Computed values

The point defect Ga(i) in gallium phosphide was studied in HSE06 hybrid DFT (remark: further charges may be stable), where its emission width at 300 K (electron capture at charge +2) equals 0.19 eV.
Within HSE06 hybrid DFT, Gd(NO3)(OH)2 (1 0 0) [P21] (top layer 2 O, then H, from the bulk band edges) is found to have an electron affinity of 2.99 eV.
Within r2SCAN with HSE06 band edges, the point defect B(Si) in alpha-spodumene (LiAlSi2O6) (remark: further charges may be stable) is found to have an emission width at 300 K (electron capture at charge 0) of 0.93 eV.
A random substitutional alloy of TaNbC [P-3m1] was studied in r2SCAN meta-GGA, where its mean nearest neighbour distances (Ta–C) equals 2.19 Å and its mean nearest neighbour distances (Nb–C) equals 2.20 Å.
The point defect Vac(Al) in Al2Te5 [C2/m] was studied in r2SCAN+rVV10 with HSE06 band edges (remark: further charges may be stable), where its transition level above valence band (+1/-2) equals 0.53 eV, its transition level below conduction band (+1/-2) equals 0.90 eV, its transition level above valence band (-2/-3) equals 1.00 eV and its transition level below conduction band (-2/-3) equals 0.43 eV.
Ca2Pd2Si (1 1 1) [Fdd2] (top layer half a plane of CaPd, then Ca) was studied in r2SCAN meta-GGA, where its work function equals 2.62 eV.
Interstitial Ag in Ag10Si3S11 [P-1] (in the growth that favours it most) was studied in r2SCAN with HSE06 band edges, where its formation energy with Fermi level at valence band top (charge +1) equals -0.36 eV and its formation energy with Fermi level at valence band top (charge 0) equals 1.62 eV.
Within HSE06 hybrid DFT, the point defect Cl(O) in prilocaine [P-1] is found to have a transition level above valence band (+1/0) of 1.75 eV, a transition level below conduction band (+1/0) of 3.54 eV, a transition level above valence band (0/-1) of 3.40 eV and a transition level below conduction band (0/-1) of 1.88 eV.